DFT results

With r2SCAN+rVV10, we obtain for Ca9Sb3N2 (P-3m1) a V/N of 24.8 Å³/atom.
Calculations on Tm$_3$PmS$_6$ (P2$_1$/m, monoclinic) with r²SCAN yield a V/N of 22.8 Å³/atom.
With r²SCAN, we obtain for AgIr$_2$B$_2$ (I4/mmm, tetragonal) a V/N of 12.1 Å³/atom.
Calculations on RuHf$_3$ (Immm, orthorhombic) with r²SCAN yield a V/N of 19.4 Å³/atom.
Calculations on BaNaCsBr$_4$ (P2$_1$/m, monoclinic) with r2SCAN+rVV10 yield a V/N of 38.0 Å³/atom.
Calculations on KBN$_2$H$_6$ (P2$_1$, monoclinic) with r2SCAN+rVV10 yield a V/N of 9.1 Å³/atom.
Calculations on SnSr$_4$Te$_5$ (I4, tetragonal) with r2SCAN+rVV10 yield a V/N of 36.3 Å³/atom.
With r²SCAN, we obtain for Ca8Cu2Ga (Cm) a V/N of 31.4 Å³/atom.
With r²SCAN, we obtain for AuIr$_3$LaB (P6/mmm, hexagonal) a V/N of 16.5 Å³/atom.
Calculations on RuAsTe (P21/c) with r²SCAN yield a V/N of 19.9 Å³/atom.
Calculations on Ca2LaAgTe4 (P2/m) with r2SCAN+rVV10 yield a V/N of 31.8 Å³/atom.
With r²SCAN, we obtain for ZnRuTaO6 (P42nm) a V/N of 11.1 Å³/atom.
Calculations on PtPd$_2$Mg$_8$ (Immm, orthorhombic) with r²SCAN yield a V/N of 18.2 Å³/atom.
With r²SCAN, we obtain for Cu$_2$Ir$_2$Ca$_3$Si$_4$ (Immm, orthorhombic) a V/N of 18.2 Å³/atom.
With r2SCAN+rVV10, we obtain for Ca6AsP2Br3 (C2/m) a V/N of 27.0 Å³/atom.
With r2SCAN+U, we obtain for Np$_3$Tl$_2$TeO$_{12}$ (P$\bar{1}$, triclinic) a V/N of 19.0 Å³/atom.